6R-TaSe2 (R3m), Cd_Ta (site 1 of 2), 1/8 substitution
functional: DFT (LDA)
remark: doubtful: it includes the strain energy of another functional's geometry
ΔE_sub: 2.87 eV

Cu4O3 (I41/amd), P substituting for O (site 1 of 2), 1 in 12
functional: DFT-HSE06
remark: doubtful: it includes the strain energy of another functional's geometry
ΔE_sub: 5.12 eV

KMgTlSiTe4 (I222), Ga_Mg, 1/4 substitution
functional: DFT-HSE06
ΔE_sub: 1.99 eV

BaTiS4 (C2/c), Zr_Ti, 1/8 substitution
functional: MACE-MPA-0 (machine-learned potential)
ΔE_sub: -0.53 eV

Zr4PtAg (P4/mmm), Cu_Pt, 1/4 substitution
functional: DFT-r2SCAN
ΔE_sub: 1.93 eV

Cu2ZnSnSe3Te (Cm), Mg substituting for Zn, 1 in 4
functional: PET-OMat-S (machine-learned potential)
ΔE_sub: -0.91 eV

Ag2CdGeS4 (Pna21), Ga_Cd, 1/4 substitution
functional: PET-OMat-S (machine-learned potential)
ΔE_sub: 0.37 eV

rhombohedral perovskite LaCuO3, Al_Cu, 1/8 substitution
functional: DFT-r2SCAN
remark: doubtful
ΔE_sub: -6.07 eV

Ca2Pt7GaSi3 (I-4m2), Hf_Ca, 1/4 substitution
functional: DFT-HSE06
ΔE_sub: 0.39 eV

Zr8C5N3 (R-3m), B substituting for C (site 2 of 3), 1 in 10
functional: SevenNet-l3i5 (machine-learned potential)
ΔE_sub: 0.61 eV

VMoO5 (P4/n), Na_Mo, 1/4 substitution
functional: vdW-DF-cx
remark: doubtful: it includes the strain energy of another functional's geometry
ΔE_sub: 3.00 eV

ordered Ga0.4Al0.6P (I-4m2), Ge_P (site 1 of 3), 1/25 substitution
functional: DFT-PBEsol
ΔE_sub: 2.14 eV

ordered AgInSe1.5Te0.5 (C2), Br_Te, 1/4 substitution
functional: DFT (LDA)
remark: doubtful: it includes the strain energy of another functional's geometry
ΔE_sub: -0.15 eV

Cd3ZnSe2Te2 (Pm), In substituting for Cd (site 2 of 3), 1 in 12
functional: BEEF-vdW
ΔE_sub: 0.75 eV

Ga4N2PAs (Pm), Zn substituting for Ga (site 1 of 4), 1 in 16
functional: DFT-PBEsol
ΔE_sub: 0.30 eV

ScAl2Si (P4/mmm), Ge substituting for Al, 1 in 16
functional: DFT-HSE06
ΔE_sub: 0.20 eV

SrCuBi (R3m), Ni_Cu (7-fold site), 1/8 substitution
functional: mBEEF
remark: doubtful: it includes the strain energy of another functional's geometry
ΔE_sub: 0.23 eV

SrSb2 (P21/m), Zr substituting for Sr, 1 in 8
functional: DFT-HSE06
remark: doubtful: it includes the strain energy of another functional's geometry
ΔE_sub: 1.68 eV

AgInGa5 (P4/mmm), Pd_Ag, 1/8 substitution
functional: PET-OMat-S (machine-learned potential)
remark: doubtful: it relaxed to a cell whose proportions differ from the given one's by over 8%
ΔE_sub: -1.11 eV

ZnAl2GeN4 (I-42m), Ag_Zn, 1/5 substitution
functional: DFT-r2SCAN
ΔE_sub: 3.92 eV

Hf2Ge (I4/mcm), Ta substituting for Hf, 1 in 16
functional: DFT-PBEsol
ΔE_sub: 0.46 eV

Zr7P4 (P-1), Se_P (site 4 of 4), 1/16 substitution
functional: DFT-r2SCAN
ΔE_sub: 0.50 eV

ordered Ga0.75Al0.25As0.5Sb0.5 (Pm), Zn_Ga (site 3 of 3), 1/12 substitution
functional: DFT-PBEsol
ΔE_sub: 0.45 eV

SnSi3C2Ge2 (Pm), In substituting for Sn (site 1 of 2), 1 in 4
functional: DFT-HSE06
remark: doubtful: it includes the strain energy of another functional's geometry
ΔE_sub: -0.06 eV

PdAl2 (Fm-3m), Zr substituting for Al, 1 in 16
functional: DFT-PBEsol
ΔE_sub: 0.77 eV

Mg3SnSe4 (I-42m), Pb substituting for Sn, 1 in 5
functional: DFT-PBEsol
ΔE_sub: -0.36 eV

Ag2CuSn (P4/mmm), Mn_Cu, 1/8 substitution
functional: DFT-PBEsol
ΔE_sub: 0.38 eV

ordered W0.25Mo0.75S0.25Se1.75 (P3m1), vanadium substituting for Mo (site 1 of 3), 1/12 substitution
functional: rVV10
ΔE_sub: 0.02 eV

Zn2SiO4 (I-42d), Ca substituting for Zn, 1 in 8
functional: DFT-HSE06
ΔE_sub: -2.98 eV

RuNbO4 (P-421m), F substituting for O (next to 1 Nb and 2 Ru), 1 in 16
functional: DFT-PBEsol
ΔE_sub: 0.23 eV

Pb3O4 (Pbam), P_O (3-fold site), 1/16 substitution
functional: DFT-r2SCAN
ΔE_sub: 4.17 eV

Hf3Co2Cu3 (P31m), Ir_Co, 1/6 substitution
functional: AM05
remark: doubtful: it includes the strain energy of another functional's geometry
ΔE_sub: -0.49 eV